Ta₂NbWC₄ (tantalum niobium tungsten carbide) (P3m1), neutral point defect Nb_Ta (site 1 of 2), 32-atom host supercell / DFT-PBEsol / DOS near EF (about ±0.4 eV) 0.252 states/eV per atom
rock-salt ZrC (Fm3̄m), point defect Y_Zr, substitution level 1/16 / DFT-PBE / DOS near EF (about ±0.4 eV) 0.167 states/eV per atom
intermetallic Cu₃Au₅ (I4/mmm), neutral point defect Au_Cu (next to 8 Au and 4 Cu), 32-atom host supercell / DFT-PBEsol / DOS near EF (about ±0.4 eV) 0.286 states/eV per atom
Ga3Ge2 (R-3m), neutral Ge-on-Ga antisite (next to 9 Ga and 3 Ge), 35-atom cell / DFT-PBE / DOS near EF (about ±0.4 eV) 0.439 states/eV per atom
MoCrC₂ (molybdenum chromium carbide) (P3̄m1) / DFT-PBE / DOS near EF (about ±0.4 eV) 0.463 states/eV per atom
Ta₄Nb₄C₅P₃ (Cm) / LAK / DOS near EF (about ±0.4 eV) 0.611 states/eV per atom
full-Heusler TiRu₂Al / DFT-r2SCAN (remark: doubtful) / DOS near EF (about ±0.4 eV) 0.711 states/eV per atom
WB (tungsten boride) (C2/c), neutral point defect Oᵢ, 32-atom host supercell / r²SCAN+rVV10 / DOS near EF (about ±0.4 eV) 0.285 states/eV per atom
C1b NiMnSb, neutral point defect Vac_Sb, 24-atom host supercell / DFT (LDA) / DOS near EF (about ±0.4 eV) 0.399 states/eV per atom / electron spin polarization in an energy window around EF 34.26 % / M_tot per cell 32.17 μ_B / largest single-site spin moment (m_max) 4.003 μ_B
HfTiSi₄ (hafnium titanium silicide) (F222) / DFT-PBEsol / DOS near EF (about ±0.4 eV) 0.339 states/eV per atom
Pd₂Si (palladium silicide) (Pnma) / DFT-PBEsol / DOS near EF (about ±0.4 eV) 0.192 states/eV per atom
Ti₂HfCN₂ (I4/mmm), point defect B_C, substitution level 1/5 / DFT-PBEsol / DOS near EF (about ±0.4 eV) 0.357 states/eV per atom
Bi₂InSbTe₆ (Cm), neutral point defect Te_Bi (site 1 of 2), 30-atom host supercell / vdW-DF-cx / DOS near EF (about ±0.4 eV) 0.245 states/eV per atom
NbSiP (P4/nmm), neutral Si vacancy, 24-atom cell / DFT-r2SCAN / DOS near EF (about ±0.4 eV) 0.311 states/eV per atom
LaFe4P12 (Im-3), Mn substituting for Fe, 25% Mn / DFT-PBEsol / DOS near EF (about ±0.4 eV) 0.359 states/eV per atom / electron spin polarization in an energy window around EF -56.41 % / M_tot per cell 1.874 μ_B / largest single-site spin moment (m_max) 1.770 μ_B
Ti₃NiSi₄ (titanium nickel silicide) (Pm), neutral point defect Vac_Ti (8-fold site), 32-atom host supercell / DFT-PBEsol (remark: doubtful: the average over energy may be far from the value at the Fermi level itself, and can even change the other way) / DOS near EF (about ±0.4 eV) 0.569 states/eV per atom